{"formula": "CCHCHCC adsorbed on RhAl(110) exposing both Al and Rh atoms", "xc": "rev-vdW-DF2", "remark": "this method missed its lab check", "E_f (vs. CH4(g), H2(g)) [eV]": 7.43}